{"compound": "In5AlP5Sb", "space_group": "Pmm2", "method": "PBEsol", "cell volume per atom [A^3/atom]": 25.8}
{"compound": "B4NP2Sb", "space_group": "P3m1, #156", "method": "PBEsol", "cell volume per atom [A^3/atom]": 11.7}
{"compound": "Mg6STe5", "space_group": "P3m1, #156", "method": "r2SCAN", "cell volume per atom [A^3/atom]": 31.7}
{"compound": "Li2Ba2AsBi", "space_group": "Pmma", "method": "PET-OMAD-S (machine-learned potential)", "cell volume per atom [A^3/atom]": 29.4}
{"compound": "Au2Pb3", "space_group": "P6_3/mmc, #194", "system": "(0001) plane strained biaxially by +0.5%", "method": "PBEsol", "cell volume per atom [A^3/atom]": 26.3}
{"compound": "Ti2NbNi3Cu3Al3", "space_group": "Imm2, #44", "system": "pressure: 15 GPa", "method": "r2SCAN", "cell volume per atom [A^3/atom]": 12.2}
{"compound": "MoCo4Al5", "space_group": "P4/mmm, #123", "system": "(001) plane strained biaxially by +1.2%", "method": "PBEsol", "cell volume per atom [A^3/atom]": 12.1}
{"compound": "MgHgSe2", "space_group": "Pm, #6", "method": "PET-OMAD-S (machine-learned potential)", "cell volume per atom [A^3/atom]": 27.4}